Simulation summary

Q: What does r2SCAN give for FrClO4 (P42/nmc)?
A: The formation energy relative to the convex hull is 21 meV/atom, the density is 4.17 g/cm^3 and the spin-orbit-corrected formation energy per atom is -0.719 eV/atom.

Q: What does r2SCAN give for Tm3Pt2Ga9 (Immm)?
A: The volume is 18 Å³/atom.

Q: What does r2SCAN give for V5Ni (Cmmm)?
A: The volume is 13 Å³/atom.

Q: What does r2SCAN give for Cu5AgAl2 (Pbam)?
A: The shortest Cu–Al distance is 2.54 Å, the Cu–Cu nearest-neighbor distance is 2.55 Å and the shortest Cu–Ag distance is 2.64 Å.

Q: What does r2SCAN give for Nb2Rh9Pd (P4/mmm)?
A: The ε2 at 3 eV excluding the intraband (Drude) term is 28 and the ε2 at 5 eV excluding the intraband (Drude) term is 6.9.

Q: What does r²SCAN+rVV10 give for SrHfS3 (C2/m)?
A: The electron occupation of the 5d subshell per hafnium atom is 2.6, the electron occupation of the 3p subshell per sulfur atom is 4.9 and the occupied S 3p band centre relative to the VBM is -2.07 eV.

Q: What does HSE06 give for CuBr-IV?
A: The calculated direct gap Eg^dir is 2.52 eV and the calculated band gap with SOC is 2.46 eV.
As measured, CuBr (zincblende, F-43m) has a band gap of 3.1 eV (low-temperature data where available) and a band gap of 3.1 eV.

Task: estimate the r²SCAN+U result for NiTi4(PO4)6 (R-3).
Answer: mean Ni Bader volume 10.5 Å^3, mean Ti Bader volume 6.8 Å^3, mean P Bader volume 2.8 Å^3 and mean O Bader volume 15.6 Å^3